Calculated properties

crystal  space group  case  theory  remark  Fermi contact term of the ¹¹⁹Sn hyperfine interaction [MHz]  anisotropic ¹¹⁹Sn hyperfine coupling constant b (A∥ = a + 2b) [MHz]
rutile SnO2  P42/mnm  Tc on Sn's site, charge 0, spin 3/2, about D2h symmetry, nucleus: Sn with 6 O at 2.06 to 2.07 Å, 3.71 Å from the atom with the most spin, mean of 4 alike, the higher in isotropic coupling's size of 2 such  PBEsol on HSE06 geometries  the isotropic part lacks core polarization  -52.0  -1.50